Calculated properties

DFT-LDA run on TlAuBr₄ (C2/m, #12), (010)-plane biaxial strain: -2.25% (remark: doubtful: differences from other cells or methods may come from unequal k-meshes, smearings or other settings; without LO-TO splitting) finished: maximum zone-center phonon frequency (no LO-TO splitting) = 236 cm^-1
DFT (PBEsol) run on Sn₇S₂SeTe₄ (R3m, #160) (remark: without LO-TO splitting) finished: maximum zone-center phonon frequency (no LO-TO splitting) = 204 cm^-1
EAM (force field) run on Al (P6/mmm) (remark: without LO-TO splitting) finished: maximum zone-center phonon frequency (no LO-TO splitting) = 240 cm^-1
rVV10 run on GaIn₃Se₃S (R3m, #160), 3 GPa (remark: without LO-TO splitting) finished: maximum zone-center phonon frequency (no LO-TO splitting) = 272 cm^-1
r2SCAN meta-GGA run on Al₄NP₂As (Pmm2, #25), -0.5% axial strain in the [001] direction (remark: without LO-TO splitting) finished: maximum zone-center phonon frequency (no LO-TO splitting) = 539 cm^-1
SevenNet-0 (machine-learned potential) run on MoZr₂B₆ (P6/mmm, #191) (remark: without LO-TO splitting) finished: maximum zone-center phonon frequency (no LO-TO splitting) = 774 cm^-1
DFT (PBEsol) run on SnCeMg (I4/mmm, #139), (100)-plane biaxial strain: +1% (remark: without LO-TO splitting) finished: maximum zone-center phonon frequency (no LO-TO splitting) = 240 cm^-1
r2SCAN meta-GGA run on Cd₂Au₂YMg (P3̄m1, #164), (0001) in-plane biaxial strain of +1.5%, no out-of-plane cell relaxation (remark: without LO-TO splitting) finished: maximum zone-center phonon frequency (no LO-TO splitting) = 224 cm^-1
SOGGA run on NbNi2In (Fm-3m) (remark: without LO-TO splitting) finished: maximum zone-center phonon frequency (no LO-TO splitting) = 201 cm^-1
HSE06 hybrid DFT run on InAg₂Ti (P4mm, #99) (remark: without LO-TO splitting) finished: maximum zone-center phonon frequency (no LO-TO splitting) = 218 cm^-1
DFT (PBEsol) run on Ga₂Mg₄BaSi (P4/mmm, #123) (remark: without LO-TO splitting) finished: maximum zone-center phonon frequency (no LO-TO splitting) = 282 cm^-1
HSE12 run on AlMo (Fd3̄m, #227) (remark: without LO-TO splitting) finished: maximum zone-center phonon frequency (no LO-TO splitting) = 370 cm^-1